DFT results

crystal, system, functional, remark, thermochemical onset at 0 K [eV]
the gas-phase dissociative electron attachment e⁻ + NEt2 → NEt + C2H5⁻, parent molecule: diethylaminyl radical, ωB97M-V//ωB97X-D3(BJ), not checked against measurements, 3.39